Calculated properties

Crystal & Symmetry & Functional & Cell volume per atom [Å³/atom] \\
\hline
LaLu3Co2Sn5 & Cm, no. 8 & PET-OMat-S (machine-learned potential) & 23.5 \\
Y3Ag2Al & P4/mmm, no. 123 & r2SCAN & 23.7 \\